DFT results

formula & space group & system & method & remark & result \\
\hline
diamond cubic Si & - & arsenic–selenium complex (As_Si–Se_Si), charge 0, spin 1/2, about C3v symmetry, nucleus: Si with 4 Si at 2.34 to 2.36 Å, 5.8 Å from the atom with the most spin, mean of 3 alike & HSE06 & probably depends on the cell's size & spin density integrated over the atom's Voronoi cell 0.005 electrons; Ns↑ − Ns↓ in the atom's PAW sphere 0.002 electrons; site-projected net spin of p character (PAW sphere) 0.001 electrons \\
cubic Y₂O₃ & - & germanium–vacancy complex (Ge_Y–v_O), charge -2, spin 1/2, on the Y site with 6 O at a mean 2.28 Å, about C1 symmetry, nucleus: Y with 5 O at 2.23 to 2.29 Å, 3.24 Å from the atom with the most spin & DD-PBE0 on HSE06 geometries & - & spin density integrated over the atom's Voronoi cell 0.034 electrons \\
argutite (GeO₂) & - & ruthenium dopant on a germanium site (Ru_Ge), charge 0, spin 1, about D2h symmetry, nucleus: Ru with 6 O at 1.95 Å, part of the defect and with the most spin & HSE06 & - & spin density integrated over the atom's Voronoi cell 1.501 electrons; Ns↑ − Ns↓ in the atom's PAW sphere 0.006 electrons; site-projected net spin of p character (PAW sphere) 0.004 electrons; integrated d spin density inside the atomic PAW sphere 1.478 electrons; f component of the site's PAW-sphere spin magnetisation 0.001 electrons \\
zinc-blende SiGe & F-43m & interstitial F next to interstitial O, an ordered alloy, charge 0, spin 1/2, about Cs symmetry, nucleus: Si with 4 Ge at 2.39 to 2.40 Å, 5.95 Å from the atom with the most spin & DD-PBE0 on HSE06 geometries & this charge is never the stable one; sensitive to the k-mesh & spin density integrated over the atom's Voronoi cell 0.020 electrons \\